Simulation summary

With r2SCAN, against HSE06's band edges, we obtain for Cr on Ga's site in GaTaO4 [Pnc2] a donor CTL below the CB minimum of 3.32 eV, a deepest defect level measured from the nearest band edge of 1.76 eV and an acceptor ionization energy of 4.72 eV.